Simulation summary

Crystal; Space group; Case; Theory; Remark; Result
trigonal CaBi₂O₆; P-31m; lattice fixed to that of SrBi₂O₆; HSE06; -; calculated min. direct gap 2.721 eV
tetragonal ordered Rb₀.₅Li₀.₅Cl; P4/nmm; -; PBEsol; without LO-TO splitting; highest phonon wavenumber at q = 0 (without LO–TO splitting) 396 cm⁻¹